Computed values

We ran r2SCAN on r2SCAN+rVV10 geometries on a Pt atom (in C2H6Pt; bonded to 2 C, and to 3 Ru of the surface) of reacted Pt(MeCp)Me3 (split into C2H6Pt (on Ru), C6H7 (on Ru) and CH3 (on Ru)) on clean Ru(0001) (coverage 0.99 per nm²) (remark: other products may be lower) and found that its Bader charge of Pt (ground state) is -0.07 e, its Bader charge of Pt (with the core hole, counting its charge) is -0.06 e and its adsorbate's gain of Bader electrons with the core hole (which overstates the charge transfer) is 0.93.

We ran DFT (r2SCAN) on C interstitial near SiO<sub>2</sub> on polar-face 4H-SiC (6.1 Å into the 4H-SiC from interface 2, the C face, (000-1), of 4H-SiC against SiO2, bonded to 1 C + 2 Si at charge +2, bonded to 4 Si at charge -2) (remark: one site in one model; the same calculation in HSE06 missed its lab check) and found that its transition level above valence band of 4H-SiC (+1/0) is 1.15 eV.

When Ti at the Σ5 symmetric tilt grain boundary on the (210) plane with [001] tilt axis in fcc Rh (substituting on the most open Rh site, one solute atom per 0.81 nm²) is calculated with DFT (r2SCAN) (remark: this method missed its lab check), the segregation energy from a substitutional site in bulk Rh (negative if bound) is 0.22 eV.

When the reaction CH2CCHC* → CH2C* + CHC* on Si-terminated PtSi(011) (axes b < a < c) is calculated with harmonic transition-state theory on RPBE//rev-vdW-DF2, the log10 of the forward rate constant in s⁻¹ (200 °C) is -2.5, the log10 of the forward rate constant in s⁻¹ (300 °C) is 0.6 and the log10 of the forward rate constant in s⁻¹ (400 °C) is 2.7.

We ran HSE06 (relaxed in HSE06) on O-site vacancy in 2:1 In:Zn amorphous oxide (cation atomic ratio) (168-atom sample no. 2) (remark: a learned potential made the glass; not checked against measurements) and found that its long-range migration barrier from the deepest site (charge +2) is 1.11 eV.

We ran rev-vdW-DF2 on SiFN(CH<sub>3</sub>)<sub>2</sub>* on the Si-terminated hexagonal MoSi<sub>2</sub>(10-11) surface and found that its shortest bond from adsorbate N to surface Si is 1.95 Å, its shortest bond from adsorbate Si to surface Mo is 2.59 Å, its shortest bond from adsorbate Si to surface Si is 2.62 Å, its C-N bond length within the adsorbate is 1.49 Å, its N-Si bond length within the adsorbate is 1.96 Å and its Si-F bond length within the adsorbate is 1.64 Å.

We ran LC-ωPBE-D3(BJ)/SMD//B3LYP-D4 on the aqueous cleavage of the Si-O bond of SiH2(OH)-OSiH3 (a cluster model of hydrogen silsesquioxane) by HF2⁻ (3 further explicit waters, etchant at 1 mol/L, associative path) (remark: this method missed its lab check; the change with temperature is unreliable) and found that its log10 of the Eyring rate per bond in s⁻¹ (80 °C, 1 mol/L of etchant) is 4.4.

When Pca2_1 Hf<sub>0.5</sub>Zr<sub>0.5</sub>O<sub>2</sub>:W with 12.5% W and 6.25% charge-compensating vacancies, both on the cation sublattice (stress-free, one quasi-random Zr14Hf12W4O64 cell, uniform polarization reversal through the tetragonal structure) is calculated with DFT (r2SCAN) (remark: not checked against measurements; the polar phase is strongly distorted; the tetragonal structure is distorted), the switching barrier is 92.6 meV per formula unit, the energy of the reversed state relative to the start, with the dopants left in place is 33.3 meV per formula unit and the spontaneous polarization (half the charge switched along c) is 33.9 μC/cm².